Relaxed structures from a DFT study of P on Ge's site in GeO2 (P3121)

They can include metastable forms, forms that only their symmetry keeps from distorting, and reference structures, such as a clean host or a free molecule. Many lattices were held, and may come from another functional. Learned potentials proposed many of the starting structures, and made any amorphous part.

A supercell with the defect (23 Ge, 48 O and 1 P atoms, charge +1), relaxed in r2SCAN:
72
Lattice="0 -8.6383 -5.6746 0 8.6383 -5.6746 9.9746 0 5.6746" pbc="T T T"
Ge 2.299 0 -9.429
O 1.256 -1.306 -8.935
O 0.741 -3.917 -8.055
O 3.311 0.411 -8.041
Ge 1.385 -2.374 -7.551
Ge 3.808 1.989 -7.513
O 3.047 -2.618 -7.073
O 0.511 1.707 -7.043
O 5.48 1.787 -6.859
O 0.557 -1.696 -6.163
O 5.537 -1.737 -6.204
O 0.563 6.909 -6.172
O 2.977 2.645 -6.137
Ge 3.88 -1.946 -5.685
P 6.313 2.319 -5.673
Ge 1.338 -6.262 -5.635
Ge 1.317 2.369 -5.635
O 0.704 -4.71 -5.167
O 3.265 -0.389 -5.17
O 8.271 -0.387 -5.221
O 5.782 3.672 -5.166
O 0.67 3.906 -5.134
O 6.261 1.329 -4.489
O 3.778 5.535 -4.379
O 3.715 -2.991 -4.286
O 8.671 -2.975 -4.283
O 1.198 1.299 -4.256
O 1.271 -7.312 -4.237
Ge 4.764 -4.289 -3.782
Ge 2.24 -0.028 -3.792
Ge 7.287 -0.007 -3.842
Ge 4.759 4.248 -3.778
O 1.206 -1.342 -3.293
O 6.185 -1.244 -3.316
O 3.733 2.938 -3.296
O 8.68 3.028 -3.281
O 3.764 -5.614 -3.23
O 5.816 4.669 -2.462
O 0.75 -3.931 -2.387
O 5.782 -3.882 -2.417
O 3.205 0.361 -2.377
O 8.191 0.45 -2.434
Ge 8.77 -6.709 -1.881
Ge 1.394 -2.382 -1.896
Ge 6.39 -2.319 -1.934
Ge 3.834 1.906 -1.874
Ge 8.841 1.981 -1.888
Ge 6.377 6.244 -1.921
O 3.055 -2.604 -1.408
O 8.046 -2.546 -1.43
O 5.498 1.694 -1.393
O 8.034 6.021 -1.416
O 0.392 1.685 -1.269
O 7.752 -6.107 -0.5
O 5.557 -1.703 -0.521
O 2.97 2.613 -0.53
O 7.992 2.607 -0.492
Ge 3.902 -1.951 -0.023
Ge 8.868 -1.92 -0.009
Ge 6.332 2.368 -0.005
Ge 8.877 6.674 -0.027
O 3.301 -0.417 0.546
O 8.238 -0.37 0.498
O 5.705 3.923 0.48
O 8.667 -2.993 1.364
O 6.175 1.321 1.396
Ge 9.711 -4.285 1.906
Ge 7.199 -0.015 1.859
Ge 9.682 4.344 1.934
O 6.183 -1.339 2.367
O 8.608 3.074 2.495
O 8.14 0.398 3.288

A supercell with the defect (23 Ge, 48 O and 1 P atoms, charge +1), relaxed in HSE06:
72
Lattice="0 -8.6383 -5.6746 0 8.6383 -5.6746 9.9746 0 5.6746" pbc="T T T"
Ge 2.306 -0.006 -9.429
O 1.272 -1.296 -8.916
O 0.736 -3.896 -8.071
O 3.311 0.426 -8.058
Ge 1.375 -2.369 -7.55
Ge 3.803 1.987 -7.514
O 3.02 -2.618 -7.055
O 0.488 1.714 -7.033
O 5.458 1.786 -6.845
O 5.51 -1.758 -6.221
O 0.533 -1.708 -6.178
O 2.953 2.626 -6.156
O 0.534 6.897 -6.189
Ge 3.87 -1.966 -5.684
P 6.306 2.309 -5.673
Ge 1.337 -6.275 -5.636
Ge 1.309 2.356 -5.639
O 3.263 -0.423 -5.157
O 8.26 -0.415 -5.206
O 5.784 3.655 -5.152
O 0.718 -4.735 -5.148
O 0.668 3.875 -5.115
O 6.269 1.311 -4.5
O 3.796 5.517 -4.4
O 1.293 -7.328 -4.255
O 3.733 -3.016 -4.301
O 8.687 -2.994 -4.298
O 1.215 1.278 -4.279
Ge 4.775 -4.298 -3.782
Ge 2.247 -0.033 -3.796
Ge 7.287 -0.011 -3.841
Ge 4.765 4.247 -3.781
O 1.221 -1.33 -3.278
O 6.199 -1.237 -3.3
O 3.751 2.949 -3.284
O 8.7 3.036 -3.27
O 3.787 -5.608 -3.211
O 8.19 0.469 -2.456
O 5.812 4.687 -2.48
O 0.745 -3.909 -2.403
O 5.785 -3.864 -2.434
O 3.21 0.38 -2.402
Ge 8.765 -6.705 -1.879
Ge 1.381 -2.376 -1.896
Ge 6.383 -2.315 -1.932
Ge 3.829 1.91 -1.881
Ge 8.835 1.984 -1.893
Ge 6.369 6.243 -1.92
O 3.027 -2.594 -1.394
O 8.023 -2.535 -1.414
O 5.475 1.7 -1.378
O 8.009 6.024 -1.399
O 0.368 1.694 -1.249
O 2.948 2.597 -0.554
O 7.735 -6.117 -0.515
O 5.531 -1.715 -0.539
O 7.969 2.591 -0.514
Ge 3.893 -1.963 -0.027
Ge 8.861 -1.93 -0.008
Ge 6.328 2.352 -0.005
Ge 8.865 6.662 -0.026
O 8.238 -0.398 0.519
O 5.711 3.892 0.499
O 3.299 -0.447 0.562
O 8.686 -3.015 1.343
O 6.193 1.3 1.378
Ge 9.722 -4.291 1.902
Ge 7.207 -0.02 1.864
Ge 9.687 4.34 1.935
O 6.202 -1.332 2.386
O 8.627 3.081 2.513
O 8.141 0.418 3.275

A supercell with the defect (23 Ge, 48 O and 1 P atoms, charge +1), relaxed in PBEsol:
72
Lattice="0 -8.6383 -5.6746 0 8.6383 -5.6746 9.9746 0 5.6746" pbc="T T T"
Ge 2.3 0.002 -9.431
O 1.247 -1.307 -8.946
O 0.744 -3.922 -8.044
O 3.31 0.403 -8.032
Ge 1.384 -2.367 -7.551
Ge 3.804 1.992 -7.515
O 3.054 -2.618 -7.082
O 0.521 1.704 -7.054
O 5.486 1.784 -6.871
O 0.565 -1.684 -6.153
O 5.545 -1.732 -6.191
O 0.569 6.916 -6.163
O 2.983 2.655 -6.13
Ge 3.879 -1.947 -5.682
P 6.313 2.323 -5.672
Ge 1.342 -6.261 -5.637
Ge 1.315 2.372 -5.636
O 0.707 -4.698 -5.181
O 3.268 -0.378 -5.178
O 8.27 -0.377 -5.228
O 5.782 3.691 -5.173
O 0.67 3.919 -5.144
O 6.25 1.333 -4.474
O 3.762 5.545 -4.367
O 3.707 -2.989 -4.276
O 8.663 -2.968 -4.271
O 1.263 -7.305 -4.228
O 1.191 1.306 -4.247
Ge 4.769 -4.288 -3.782
Ge 2.242 -0.023 -3.792
Ge 7.288 -0.008 -3.838
Ge 4.756 4.257 -3.774
O 1.198 -1.34 -3.303
O 6.175 -1.247 -3.321
O 3.723 2.941 -3.304
O 8.677 3.025 -3.292
O 3.759 -5.619 -3.244
O 5.818 4.661 -2.451
O 0.755 -3.936 -2.38
O 5.785 -3.89 -2.406
O 3.207 0.358 -2.368
O 8.192 0.441 -2.422
Ge 8.776 -6.709 -1.883
Ge 1.393 -2.376 -1.897
Ge 6.392 -2.317 -1.93
Ge 3.835 1.912 -1.874
Ge 8.843 1.983 -1.889
Ge 6.377 6.246 -1.918
O 3.063 -2.603 -1.419
O 8.057 -2.549 -1.439
O 5.507 1.693 -1.402
O 8.042 6.015 -1.424
O 0.407 1.677 -1.281
O 7.767 -6.1 -0.491
O 5.567 -1.7 -0.506
O 2.982 2.625 -0.52
O 8.003 2.612 -0.482
Ge 3.902 -1.948 -0.024
Ge 8.869 -1.918 -0.008
Ge 6.336 2.367 -0.002
Ge 8.876 6.675 -0.025
O 3.305 -0.402 0.536
O 8.24 -0.359 0.49
O 5.714 3.934 0.473
O 8.66 -2.989 1.372
O 6.169 1.325 1.407
Ge 9.716 -4.283 1.904
Ge 7.202 -0.015 1.862
Ge 9.685 4.348 1.937
O 6.176 -1.342 2.361
O 8.601 3.073 2.487
O 8.145 0.388 3.299

A supercell with the defect (23 Ge, 48 O and 1 P atoms, charge +1), relaxed in RPBE:
72
Lattice="0 -8.6383 -5.6746 0 8.6383 -5.6746 9.9746 0 5.6746" pbc="T T T"
Ge 2.29 0.008 -9.429
O 1.22 -1.309 -8.957
O 0.762 -3.952 -8.04
O 3.327 0.381 -8.021
Ge 1.393 -2.376 -7.554
Ge 3.817 1.989 -7.518
O 3.081 -2.625 -7.098
O 0.55 1.68 -7.058
O 5.524 1.784 -6.889
O 5.569 -1.699 -6.176
O 0.586 -1.666 -6.145
O 3.01 2.684 -6.121
O 0.594 6.94 -6.15
Ge 3.885 -1.922 -5.683
P 6.328 2.347 -5.671
Ge 1.355 -6.244 -5.636
Ge 1.329 2.39 -5.634
O 0.708 -4.668 -5.198
O 3.274 -0.338 -5.181
O 8.281 -0.344 -5.229
O 5.787 3.729 -5.194
O 0.682 3.957 -5.162
O 6.231 1.364 -4.457
O 3.722 5.557 -4.35
O 3.673 -2.976 -4.273
O 8.637 -2.958 -4.261
O 1.238 -7.289 -4.214
O 1.166 1.331 -4.226
Ge 4.752 -4.282 -3.789
Ge 2.228 -0.013 -3.785
Ge 7.277 0 -3.832
Ge 4.74 4.264 -3.772
O 3.724 -5.623 -3.263
O 1.166 -1.338 -3.308
O 6.143 -1.241 -3.322
O 3.699 2.935 -3.311
O 8.655 3.012 -3.301
O 0.764 -3.962 -2.375
O 5.786 -3.914 -2.4
O 8.206 0.411 -2.403
O 5.823 4.642 -2.441
O 3.212 0.335 -2.349
Ge 8.792 -6.718 -1.883
Ge 1.399 -2.385 -1.898
Ge 6.396 -2.328 -1.929
Ge 3.848 1.905 -1.868
Ge 8.857 1.972 -1.884
Ge 6.383 6.244 -1.914
O 3.084 -2.621 -1.431
O 8.076 -2.572 -1.448
O 5.538 1.675 -1.413
O 8.064 6.002 -1.431
O 0.441 1.66 -1.297
O 7.797 -6.075 -0.469
O 5.589 -1.692 -0.487
O 8.032 2.639 -0.467
O 3.012 2.654 -0.503
Ge 3.905 -1.935 -0.022
Ge 8.874 -1.907 -0.008
Ge 6.349 2.385 -0.001
Ge 8.885 6.691 -0.022
O 3.311 -0.367 0.523
O 8.247 -0.328 0.482
O 5.72 3.969 0.457
O 8.628 -2.982 1.381
O 6.148 1.345 1.424
Ge 9.701 -4.283 1.903
Ge 7.192 -0.009 1.863
Ge 9.677 4.351 1.934
O 6.145 -1.34 2.356
O 8.58 3.064 2.474
O 8.159 0.362 3.311
